Calculated properties

Sc4V6C9 (space group P2/m) by DFT-r2SCAN -> D_calc 4.90 g/cm³, signed distance to the hull of all other phases (positive above) 92 meV atom⁻¹, cohesive energy per atom 6.49 eV per atom, total DOS at the Fermi energy 0.28 per eV per atom